According to PBEsol, at the ground state's structure, calcium hexafluorosilicate [R-3, rhombohedral] has an estimated E_C − E_5d(Ce³⁺) of 2.21 eV. At the r2SCAN+rVV10 level, Ba2Ca(O2)3 [C2/c] shows a decomposition energy (negative if stable) of 33 meV per atom. According to r2SCAN+rVV10, antiperovskite La3InO [Pm-3m] has a total magnetic moment per atom of 0.00 Bohr magnetons per atom. According to DFT-r2SCAN, La2MgAl2S7 [P-421m] has a volume of 24.6 Å³/atom. At the DFT-r2SCAN level, the HfPdAg(110) surface [I4mm, tetragonal] shows a workfunction of 4.44 eV. According to DFT-r2SCAN, Tl2U2O7 [Imma, orthorhombic] has a density ρ of 8.55 g/cc, a decomposition energy (negative if stable) of -46 meV per atom and a cohesion energy of 5.85 eV atom⁻¹. According to PET-MAD, on a structure that it relaxed and DFT didn't, the diiridium phosphide(111) surface [Fm-3m, cubic] has an adsorption energy of atomic nitrogen with the structure optimized and evaluated by a machine-learning potential of 0.87 eV, an adsorption energy of atomic oxygen with the structure optimized and evaluated by a machine-learning potential of 0.92 eV and an E_ads(N) − E_ads(O) (MLIP relaxation and energies) of -0.05 eV. At the r2SCAN+rVV10 level, the PbSn2S6(10-12) surface [P-31m, trigonal] (remark: may be polar) shows a surface formation energy of 0.31 J m⁻².